[RPBE] Cl at the Σ27 (115)[1-10] symmetric tilt grain boundary in fcc Cu, one solute atom per 1.00 nm² (remark: only its sign in r2SCAN was checked against measurements): Rice-Wang change in the work of separation per solute atom (negative if embrittling) (solute at its most stable site on either fracture surface) = -3.37 eV
[PBE0-D3(BJ)] gaseous BMe(NH2)2: dipole moment = 1.03 D, HOMO energy = -6.82 eV, theoretical HOMO-LUMO gap = 6.55 eV, zero-point energy = 248.9 kJ/mol, standard entropy at 298 K = 304 J/(mol K), harmonic wavenumber of the strongest infrared band = 371 cm-1
[HISS] V_O near the SiO2/GaN interface on the polar faces of GaN, 5.9 Å from the N-face GaN (000-1) interface (interface 2) into the amorphous SiO2, bonded to 2 Si (remark: one site in one model; includes a wider rearrangement of the stack; not converged with the cell's size; the same calculation in HSE06 missed its lab check): transition level above valence band of GaN (+2/0) = 2.65 eV
[LAK on r²SCAN geometries] a-InZnO (In:Zn = 5:1), O atom (bonded to 4 In; 2.99 Å from the defect) at interstitial H (charge -1; as a hydroxyl; nearest metals Zn at 2.5 Å, In at 2.6 Å, In at 2.8 Å, In at 2.9 Å and In at 2.9 Å) (remark: such values missed their lab check; a learned potential made the glass; it may ionize in a larger cell; metals trap two of the electrons, and in HSE06 such forms are almost never as stable as charge +1; includes a lasting rearrangement of the glass): quadrupole coupling C_Q of ¹⁷O = 2.57 MHz
[DFT-PBEsol] orthorhombic In4PdCa [#63], after r2SCAN structural relaxation, unit cell with a < c < b: ballistic conductance per area (across the (111) plane) = 0.505 ×10¹⁵ S/m²
[ωB97M-V/SMD//B3LYP-D4] first transition state in the aqueous cleavage of the Ge-Ge bond of Ge(GeH3)(OH)2-GeH3 (a cluster model of germanium) by water (helped by F⁻), 3 further explicit waters, etchant at 1 mol/L, direct path with no adduct; at this point: Ge-O forms, Ge-Ge breaks and H transfer: Ge-Ge Wiberg bond order (bond to the leaving group) = 0.14, intrinsic atomic orbital charge on the central Ge = 1.29 e, intrinsic atomic orbital charge on the leaving Ge = -0.39 e, Ge-O Wiberg bond order (forming bond) = 0.68
[r²SCAN+rVV10] NMe3 adsorbed on amorphous Si2N2O with 1.7 NH2, 3.4 OH and 3.4 NH per nm², coverage 0.85 per nm², intact (remark: one small patch, and a learned potential made the glass; the surface is metastable, as it has a lower form): deformation energy of the surface = 0.29 eV, deformation energy of the adsorbate = 0.01 eV, interaction energy of the deformed adsorbate and surface = -0.93 eV, nonlocal dispersion term of the adsorption energy = -0.20 eV
[B2GP-PLYP-D3(BJ)//ωB97X-D3(BJ)] the gas-phase dissociation Ir(SiH3)(CO)4 → Ir(CO)4 + SiH3 (remark: not checked against measurements): bond dissociation energy at 0 K = 3.11 eV
[PBE0-D3(BJ) on r²SCAN+rVV10 geometries] Si32C16O48H32 model of organosilicate glass (SiCOH) in which one bridge in four is CH2, reaction Si-O + HF → Si-F + H-O of one molecule with one Si-O bond, single typical site: bond length 1.62 Å, Si under attack with 4 O neighbors, departing O with 2 Si neighbors and a bond angle of 144° (remark: not checked against measurements; the glass is a bond-switching model): energy of the molecule beside the bond before it reacts (relative to the free gas and the empty glass) = -0.45 eV
[DFT-r2SCAN] a-GaZnO (Ga:Zn = 1:1), O atom (bonded to 2 Ga and 1 Zn at 1.84 to 1.98 Å), defect-free, melt-quenched sample 1 (remark: such values missed their lab check; a learned potential made the glass): quadrupole coupling C_Q of ¹⁷O = 5.73 MHz, field-gradient asymmetry η = 0.52
[HSE06 on r²SCAN geometries] a-InGaZnO4 (cooling rate 270 K/ps), Ga atom (bonded to 5 O; 3.77 Å from the defect) at an O vacancy holding two H (charge 0; as two H on metals; the missing O was bonded to 3 Zn; nearest metals Zn at 1.6 Å, Zn at 2.1 Å, Zn at 2.3 Å, Zn at 3.1 Å and In at 3.7 Å) (remark: such values missed their lab check; a learned potential made the glass; the sign means little, as η is near 1): quadrupole coupling C_Q of ⁷¹Ga = 17.5 MHz
[PBEsol on HSE06 geometries] diamond cubic silicon [#227], (Ga(Si)–C(i)) defect complex, charge 0, spin 1/2, about C2v symmetry, nucleus: Si with 1 C at 1.82 Å and 3 Si at 2.33 to 2.46 Å, 1.82 Å from the atom with the most spin, mean of 2 alike (remark: the isotropic part lacks core polarization): isotropic ²⁹Si hyperfine coupling a = 18.0 MHz, axial ²⁹Si hyperfine coupling b (A∥ = a + 2b) = 0.15 MHz